{"formula": "molybdenum tribromide (MoBr3)", "sg": "P6_3/mcm", "xc": "rev-vdW-DF2", "remark": "not checked against measurements; has imaginary modes; open d shells are described poorly without a U", "heat of formation (from solid Mo and Br₂ gas) [eV/atom]": -0.77}
{"formula": "V3B4", "sg": "Immm", "xc": "rev-vdW-DF2", "remark": "not checked against measurements", "heat of formation [eV/atom]": -0.83, "experiment": "formation enthalpy -486.6 kJ/mol (298 K)"}
{"formula": "molybdenum mononitride (MoN)", "sg": "Pnma", "xc": "RPBE on r2SCAN geometries", "heat of formation [eV/atom]": -0.22, "experiment": "MoN (phase not stated): formation enthalpy -70 kJ/mol"}
{"formula": "trititanium pentoxide (Ti3O5)", "sg": "C2/m", "xc": "optB88-vdW//rev-vdW-DF2", "remark": "not checked against measurements", "heat of formation [eV/atom]": -3.23, "experiment": "formation enthalpy -586.9 kcal/mol (298 K)"}